With ωB97M-V/SMD//B3LYP-D4 with no outer waters, we obtain for aqueous [Ni(C2H3N3)(H2O)5]²⁺ (octahedral, triplet, ligand bound by 1 ring N, protonated at ring N; ligand, in any protonation state: 1,2,3-triazole) (remark: a structure keeps a stray imaginary mode) an IAO net charge q(Ni) of 1.39 e, an intrinsic atomic orbital charge on the 1,2,3-triazole ligand of 0.16 e, an IAO charge per coordinated H2O (avg.) of 0.09 e, an IAO charge on the most positive H of 0.435 e and a Ni spin population of 1.77. With ωB97M-V/SMD//B3LYP-D4 with no outer waters, we obtain for the aqueous [Ni(OH)₃(H₂O)₃]⁻ ion (distorted octahedral, triplet) an IAO net charge q(Ni) of 1.36 e, an average IAO charge per hydroxide ligand of -0.76 e, an IAO charge per coordinated H2O (avg.) of -0.03 e, an IAO charge on the most positive H of 0.416 e and a Ni spin population of 1.76. With ωB97M-V/SMD//B3LYP-D4 with no outer waters, we obtain for [Ni(H₂NSO₃)(H₂O)₅]+ in water (octahedral, triplet, ligand bound by 1 amide N; ligand, in any protonation state: sulfamate) (remark: a structure keeps a stray imaginary mode) an IAO net charge q(Ni) of 1.39 e, a net charge on the H₂NSO₃ ligand from IAO population analysis of -0.76 e, an IAO charge per coordinated H2O (avg.) of 0.07 e, an IAO charge on the most positive H of 0.435 e and a Ni spin population of 1.77. Calculations on [Ni(C₄H₅NO₄)(H₂O)₃] dissolved in water (octahedral, triplet, ligand bound by 1 amine N and 2 carboxyl O; ligand, in any protonation state: L-aspartate) with ωB97M-V/SMD//B3LYP-D4 with no outer waters yield an IAO net charge q(Ni) of 1.36 e, an intrinsic atomic orbital charge on the L-aspartate ligand of -1.61 e, an IAO charge per coordinated H2O (avg.) of 0.08 e, an IAO charge on the most positive H of 0.431 e and a Ni spin population of 1.75. Calculations on [Ni(NH₃)₆]2+ in water (octahedral triplet, two unpaired electrons) with ωB97M-V/SMD//B3LYP-D4 with no outer waters yield an IAO net charge q(Ni) of 1.31 e, an IAO fragment charge averaged over the NH3 ligands of 0.12 e, an IAO charge on the most positive H of 0.324 e and a Ni spin population of 1.71. Calculations on aqueous [Ni(C3H2O4)(H2O)4] (octahedral, triplet, ligand bound by 2 carboxyl O; ligand, in any protonation state: malonate) with ωB97M-V/SMD//B3LYP-D4 with no outer waters yield an IAO net charge q(Ni) of 1.39 e, an intrinsic atomic orbital charge on the malonate ligand of -1.73 e, an IAO charge per coordinated H2O (avg.) of 0.08 e, an IAO charge on the most positive H of 0.432 e and a Ni spin population of 1.77. Calculations on [Ni(C₃H₄N₂)(OH)(H₂O)₄]+ in water (octahedral, triplet, ligand bound by 1 ring N, protonated at ring N; ligand, in any protonation state: pyrazole) with ωB97M-V/SMD//B3LYP-D4 with no outer waters yield an IAO net charge q(Ni) of 1.37 e, an intrinsic atomic orbital charge on the pyrazole ligand of 0.06 e, an IAO charge per coordinated H2O (avg.) of 0.08 e, a q_IAO(OH ligand) of -0.76 e, an IAO charge on the most positive H of 0.430 e and a Ni spin population of 1.76.